{"formula": "wurtzite AlN", "sg": "P63mc", "case": "Ca on Al's site next to Zr on Al's site, charge -1, spin 1/2, about Cs symmetry, nucleus: N with 2 Al at 1.81 Å, 1 Zr at 2.09 Å and 1 Ca at 2.21 Å, 2.09 Å from the atom with the most spin", "xc": "r2SCAN on HSE06 geometries", "remark": "in a test radical the isotropic part was over 25% off the all-electron value", "a_iso(¹⁴N) [MHz]": 1.26, "dipolar hyperfine coupling T of ¹⁴N (A∥ = A_iso + 2T) [MHz]": 1.73}
{"formula": "GaN", "case": "S(N)-Fe(Ga), charge +1, spin 5/2, about C3v symmetry, nucleus: N with 1 Fe at 1.93 Å and 3 Ga at 1.94 to 1.96 Å, 1.93 Å from the atom with the most spin, mean of 3 alike", "xc": "HSE06", "a_iso(¹⁴N) [MHz]": 4.04, "dipolar hyperfine coupling T of ¹⁴N (A∥ = A_iso + 2T) [MHz]": 0.89, "¹⁴N NQCC [MHz]": -1.05, "EFG asymmetry parameter η": 0.33, "integrated spin magnetization in the atom's Voronoi volume [electrons]": 0.182, "atomic s spin population ρs (PAW sphere) [electrons]": 0.008}
{"formula": "h-BN", "sg": "P63/mmc", "case": "Mg on B's site next to a vacancy of N, at the measured lattice, charge +1, spin 1/2, about Cs symmetry, nucleus: N with 3 B at 1.44 Å, 2.44 Å from the atom with the most spin, mean of 2 alike", "xc": "DD-PBE0 on HSE06 geometries", "a_iso(¹⁴N) [MHz]": 4.95, "dipolar hyperfine coupling T of ¹⁴N (A∥ = A_iso + 2T) [MHz]": 1.60, "¹⁴N NQCC [MHz]": 0.20, "integrated spin magnetization in the atom's Voronoi volume [electrons]": 0.026}